TiNbZnSn (Pmmm, #47), Pb incorporated on the Sn sublattice (PbSn), substitution level 1/8 / HSE12 / DOS near E_F (about ±0.4 eV) 0.332 states/eV per atom